Calculated properties

Q: What does HSE06+D3(BJ)//r2SCAN+rVV10 give for a cluster of 4 Fe atoms on a 1L h-BN sheet (unreacted with the surface) (remark: the same calculation in r2SCAN+rVV10 missed its lab check; the flat form isn't level)?
A: The flat-lying to heaped or upright conversion energy is -0.62 eV.

Task: estimate the RPBE//rev-vdW-DF2 result for atomic H on Si-precovered Ru(10-15) (5.9 Si/nm²) (1.35 nm² cell) (remark: the same calculation in rev-vdW-DF2 missed its lab check on clean surfaces).
Answer: formation energy w.r.t. H<sub>2</sub> gas -0.46 eV and ΔΔE_ads vs. clean surface (positive = weaker binding) 0.07 eV

Q: What does rev-vdW-DF2 on r2SCAN+rVV10 geometries give for the reaction W-O + HCl → W-Cl + H-O of one molecule with one W-O bond in amorphous WO3 (mean over 3 typical bonds) (remark: the same calculation in r2SCAN+rVV10 missed its lab check on reaction energies; a learned potential made the glass; its cells are open ones, with large voids; the search is unsure in glasses with a metal; at some sites the attacked bond doesn't fully break)?
A: The energy of reaction from the separated gas molecule and glass, negative when energetically favored is -0.01 eV.

Q: What does rev-vdW-DF2 give for CNH* on Al/Cu-terminated θ-CuAl<sub>2</sub>(101)?
A: The shortest interfacial C–Al bond, adsorbate C to surface Al is 2.02 Å, the shortest interfacial N–Al bond, adsorbate N to surface Al is 1.91 Å, the shortest interfacial N–Cu bond, adsorbate N to surface Cu is 2.08 Å, the d_C–N of the adsorbed species is 1.47 Å and the d_N–H of the adsorbed species is 1.02 Å.